{"compound": "an interstitial O2 molecule in amorphous Ga-Zn oxide (Ga:Zn = 1:1)", "system": "at a site beside a void where it rests at charge 0 as a triplet O2 molecule, with O bonded to Zn at 2.33 Å, and O bonded to no metal", "method": "r²SCAN", "remark": "a learned potential made the glass; not checked against measurements, and a related check on crystals missed; one site in one model; includes a lasting rearrangement of the glass", "(2-/0) transition level below the conduction band [eV]": 0.79, "(2-/-) double acceptor level below the conduction band [eV]": 0.60}
{"compound": "fivefold-coordinated site on GaF₃(011̄2)", "system": "reaction Ga* + F* + SiH4(g) → GaH* + SiH3F(g) at a top Ga atom (originally bonded to 5 F), 2.01 nm² cell", "method": "HSE06-D3(BJ)//r2SCAN+rVV10", "remark": "not checked against measurements; a state may be metastable", "reaction energy of the ligand's uptake [eV]": 0.12}
{"compound": "amorphous In-Ga oxide (In:Ga = 1:2)", "system": "Ga atom (with a share of the trapped electrons; neighbours O at 1.90, 1.90 and 1.91 Å; nearest metal Ga at 2.39 Å; 2.25 Å from the defect) at an O vacancy holding one H (charge -1; as H on metal; the missing O was bonded to 3 Ga; nearest metals Ga at 1.9 Å, Ga at 2.2 Å, Ga at 2.5 Å, Ga at 2.5 Å and Ga at 2.9 Å)", "method": "r2SCAN ΔSCF", "remark": "not checked against measurements; a learned potential made the glass; metals trap two of the electrons, and in HSE06 such forms are almost never as stable as charge +1; includes a lasting rearrangement of the glass; without the cell's charged background, about 0.2 eV higher per unit of positive charge", "Ga 2p binding energy relative to the average for gallium in the defect-free film [eV]": -0.64}
{"compound": "hydroxylated MgO(111), with 13.1 bridging OH per nm²", "system": "Cl atom (in Cl3Ti; bonded to Ti; accepting an H bond from O; Cl-Ti 2.46 Å) of the adsorbed product of the step O-H* + TiCl4 → O-TiCl3* + HCl, coverage 1.09 per nm²", "method": "HSE06 ΔSCF on r2SCAN+rVV10 geometries", "remark": "its lab check passed, but had no case like this; the product may have lower forms", "E_B(Cl 2p3/2) (adsorbate-free surface E_vac = 0, calibrated to one experimental line) [eV]": 200.53}
{"compound": "a single Co adatom on θ-TaN(0001), with a full layer of NH in the places of the next N", "method": "transition-state theory on r2SCAN+rVV10 with rev-vdW-DF2's prefactor", "remark": "this method missed its lab check on barriers; the search for paths was incomplete; the program warned about an electronic state; the slab's magnetism may be an artefact; an idealized termination", "adatom hop rate per path along the easy diffusion direction at 25 °C [s⁻¹]": 1.3e-05, "adatom hop rate per path along the easy diffusion direction at 100 °C [s⁻¹]": 0.049, "adatom hop rate per path along the easy diffusion direction at 250 °C [s⁻¹]": 620, "adatom hop rate per path along the easy diffusion direction at 400 °C [s⁻¹]": 120000}
{"compound": "cubic Sc2O3", "space_group": "Ia-3", "system": "Zr on Sc's site next to a vacancy of O, charge -1, on the Sc site with 6 O at 2.08 to 2.16 Å, atom: O with 3 Sc at 2.07 to 2.16 Å and 1 Zr at 2.28 Å, 2.3 Å from the defect", "method": "PBEsol ΔSCF on r2SCAN geometries", "remark": "such values missed their lab check", "O 1s XPS chemical shift relative to the defect-free host [eV]": -0.27}
{"compound": "amorphous Si₃₆O₇₅H₆ cell representing SiO₂ with one OH per six silicon atoms", "system": "reaction Si-O + H2S → Si-SH + H-O of one molecule with one Si-O bond, at one 1.61 Å bond picked for a low transition state, with the attacked Si bonded to 4 O, and the leaving O to 2 Si at an angle of 140° to the bond", "method": "r2SCAN+rVV10", "remark": "the glass is a bond-switching model; the highest of 2 saddles; rough, as the saddle's unstable mode wasn't resolved", "ΔE_ZPE at the TS (vs. free gas + empty glass) [eV]": 0.11}
{"compound": "C dangling bond back-bonded to three Si atoms near the interface of SiO₂ on the polar (0001) and (000-1) faces of 4H-SiC", "system": "0.8 Å into the 4H-SiC from interface 2, the C face, (000-1), of 4H-SiC against SiO2, total charge +1, reaction: among the atoms of C-H + H in a bond of the channel, a step that breaks C-H and Si-H and forms C-H and C-Si", "method": "HISS + transition-state theory with a kT/h prefactor", "remark": "one path at one site in one model; a more direct path may be much lower; the products have a lower arrangement; the same calculation in HSE06 missed its lab check", "log10 of the ZPE-corrected reverse rate constant in s⁻¹ at 125 °C": 2.7, "log10 of the ZPE-corrected reverse rate constant in s⁻¹ at 400 °C": 7.1}
{"compound": "Ge–Ge bond scission in the Ge model cluster Ge(GeH₃)(OH)₂–GeH₃ by F⁻(aq)", "system": "4 further explicit waters, etchant at 1 mol/L, associative path", "method": "ωB97M-V/C-PCM//B3LYP-D4", "remark": "this method missed its lab check; ωB97M-V's barriers for Ge and SiGe are far above those from measured etch rates", "activation free energy at 25 °C (largest rise from the reactants or any earlier minimum) [kJ/mol]": 95.1, "log10 of the pseudo-first-order Eyring rate constant per bond in s⁻¹ at 25 °C and 1 mol/L etchant": -3.9}
{"compound": "charge-compensated Gd-doped tetragonal Hf₀.₅Zr₀.₅O₂ (P42/nmc) with Gd on 12.5% of cation sites and vacancies on 3.12% of O sites", "system": "clamped to the polar phase's (001) plane at -2% biaxial strain, in its own lowest orientation, one quasi-random Hf14Zr14Gd4O62 cell", "method": "r²SCAN", "remark": "the same calculation in r2SCAN+rVV10 missed its lab check; the tetragonal cell is distorted, and is tetragonal only on average; nearer to cubic than to tetragonal", "energy above the polar Pca2_1 film [meV per formula unit]": -27.9}
{"compound": "gaseous PHF2", "system": "name: difluorophosphine", "method": "G0W0@ωB97X-D3(BJ)//ωB97X-D3(BJ)", "E_B of occupied level 7 (numbered from the HOMO, degenerate levels grouped) [eV]": 18.6}
{"compound": "B4 ZnO", "system": "Ag_Zn–N_O pair, charge -1, spin 1/2, about C3v symmetry, nucleus: O with 4 Zn at 1.95 to 1.99 Å, 3.29 Å from the atom with the most spin, mean of 6 alike", "method": "PBEsol on HSE06 geometries", "isotropic part of the ¹⁷O hyperfine tensor [MHz]": 1.75, "axial component of the ¹⁷O hyperfine tensor, (A∥ − A_iso)/2 [MHz]": -0.22, "¹⁷O quadrupole coupling constant [MHz]": -0.35, "Voronoi spin population of the atom [electrons]": -0.001}
{"compound": "amorphous-phase As₂Se₃", "system": "one NH3 molecule, at one cell's lowest site, centred 2.56 Å from the nearest atom of the undisturbed glass, closest contact N to As 2.50 Å, at rest", "method": "r2SCAN+rVV10", "remark": "a learned potential made the glass", "7th highest harmonic normal-mode frequency of the gas species with the glass network fixed [1/cm]": 440, "8th highest harmonic normal-mode frequency of the gas species with the glass network fixed [1/cm]": 430, "9th highest harmonic normal-mode frequency of the gas species with the glass network fixed [1/cm]": 220, "10th highest harmonic normal-mode frequency of the gas species with the glass network fixed [1/cm]": 190, "11th highest harmonic normal-mode frequency of the gas species with the glass network fixed [1/cm]": 150, "12th highest harmonic normal-mode frequency of the gas species with the glass network fixed [1/cm]": 120}
{"compound": "a-InZnO (In:Zn = 5:1)", "system": "In atom (bonded to 5 O; 3.28 Å from the defect) at interstitial H (charge +1; as a hydroxyl; nearest metals In at 2.6 Å, In at 2.8 Å, In at 2.9 Å, In at 2.9 Å and In at 3.1 Å)", "method": "HSE06 on r2SCAN geometries", "remark": "such values missed their lab check, which had only other elements; a learned potential made the glass", "quadrupole coupling constant C_Q of ¹¹⁵In [MHz]": 338}
{"compound": "a-InGaZnO₄ with 6.9 surface OH sites per nm²", "system": "band of the umbrella of SiH3 bonded to O (mixed with the antisymmetric deformation of SiH3 bonded to O; one mode per cell) at the reacting site before the step O-SiH3* + H2O → O-SiH2(OH)* + H2 (earlier: SiH3(NiPr2) binds at O-H and loses NiPr2 as HNiPr2), 1.2 nm² cell", "method": "GGA-PBEsol", "remark": "such values missed their lab check in r2SCAN+rVV10; one small patch, and a learned potential made the glass", "band position (harmonic approximation) [1/cm]": 927}
{"compound": "bixbyite In₂O₃", "system": "Nᵢ center, net spin 1 μB at charge +4 and 0 μB at charge +3, in a metastable form at charge +3", "method": "r2SCAN + one-dimensional multiphonon theory with HSE06 coupling", "remark": "the same atoms are lower as another defect; the carrier changes its orbital on the way; one charge would lose its carrier to a band; from an extrapolated curve; near or past the s-wave limit, so it only shows fast capture; such values missed their lab check badly, and real capture can be far faster", "σ_n(T = 300 K) for direct multiphonon capture of an electron at a defect of charge +4 [cm²]": 2.1e-13}
{"compound": "β-Si₃N₄", "space_group": "P6₃/m", "system": "C_Si–Ge_Si pair, charge +1, spin 1/2, about C1 symmetry, nucleus: N with 2 Si at 1.73 to 1.74 Å and 1 Ge at 1.82 Å, 2.74 Å from the atom with the most spin", "method": "PBEsol on HSE06 geometries", "isotropic part of the nitrogen-14 hyperfine tensor [MHz]": 7.24, "axial part b of the ¹⁴N hyperfine interaction (A∥ = a_iso + 2b) [MHz]": 6.05, "¹⁴N NQCC [MHz]": -1.87, "Voronoi spin population of the atom [electrons]": 0.114}
{"compound": "zincblende SiGe", "system": "Pt_Si center, an ordered alloy, charge +1, spin 1/2, about C3v symmetry, nucleus: Ge with 4 Si at 2.40 Å, 6.01 Å from the atom with the most spin, mean of 3 alike", "method": "DD-PBE0 on HSE06 geometries", "remark": "sensitive to the k-mesh", "Voronoi spin population of the atom [electrons]": 0.026}
{"compound": "cubic SrTiO3 (Pm-3m) with Nb on 12.5% of the Ti sites (2.1×10²¹ cm⁻³)", "system": "periodic array of neutral dopants, at the undoped r2SCAN lattice, no spin-orbit coupling", "method": "TASK on r2SCAN geometries", "remark": "not checked against measurements; forms that distort the whole host were lower", "mean E − E_VBM of the Nb d level in the CB [eV]": 5.42, "energy above the valence band edge of the bottom of the conduction-band Nb d level [eV]": 5.17, "upper limit of the conduction-band Nb d level above the valence band maximum (VBM) [eV]": 5.73, "fractional occupancy f of the Nb d resonance in the conduction band [%]": 0.0, "dopant (Nb) contribution to the Nb d level within the conduction band (CB) [%]": 31}
{"compound": "vacant oxygen site near the boundary between (112̄0)-oriented ZnO and its amorphous Al₂O₃ overlayer", "system": "2.4 Å into the ZnO from interface 2, at a site bonded to 4 Zn", "method": "HSE", "remark": "one site in one model", "total spin magnetization in charge state +1 [Bohr magnetons]": 1, "shortest Zn-Zn distance across the vacancy in charge state +1 [angstrom]": 3.08, "largest local magnetic moment by Hirshfeld analysis, on Zn, charge state +1 [Bohr magnetons]": 0.21}
{"compound": "amorphous phase of In-Ga-Zn-O with 3:2:1 cation stoichiometry", "system": "O atom (of those within 4 Å) whose 1s level changes most at interstitial H (charge -1)", "method": "LAK on r2SCAN geometries", "remark": "such values missed their lab check; a learned potential made the glass; some sites aren't minima in HSE06; some sites include a lasting rearrangement of the glass; most sites probably have a lower form", "¹⁷O NMR quadrupolar coupling magnitude abs(C_Q), averaged over the 6 sites with 3 O–In and 1 O–Zn bonds each [MHz]": 2.05}
{"compound": "Sb₂Te₃", "space_group": "R3̄m", "system": "tetradymite structure, in tension along [2-1-10], other stresses relaxed", "method": "r2SCAN+rVV10", "dilatation at 1% applied strain in tension [%]": 0.4, "dilatation at 2.5% applied strain in tension [%]": 0.8, "dilatation at 5% applied strain in tension [%]": 1.4}
{"compound": "hydroxylated α-Al₂O₃(0001) (15.3 bridging OH nm⁻²)", "system": "reaction O-H* + (O)2InMe* → (O)3In* + CH4 (later ligand exchange; following O-H* + InMe3 → O-InMe2* + CH4 and then O-H* + O-InMe2* → (O)2InMe* + CH4; the grafted In is bonded to two O and one OH of the surface), 1.37 nm² cell", "method": "RPBE//r2SCAN+rVV10", "remark": "r2SCAN+rVV10 missed its lab check on barriers", "E_TS − E_IS (activation barrier from the start of the path) [eV]": 2.21, "activation barrier for the reverse reaction, starting from the adsorbed products [eV]": 0.90}
{"compound": "a-InZnO (In:Zn = 1:3)", "system": "O atom (bonded to 1 In and 3 Zn; 2.90 Å from the defect) at an O vacancy (charge +2; the missing O was bonded to 1 In and 3 Zn; nearest metals Zn at 2.1 Å, Zn at 2.1 Å, In at 2.5 Å, Zn at 2.8 Å and In at 3.3 Å)", "method": "LAK on r2SCAN geometries", "remark": "such values missed their lab check; a learned potential made the glass", "oxygen-17 quadrupolar coupling C_Q [MHz]": -1.75}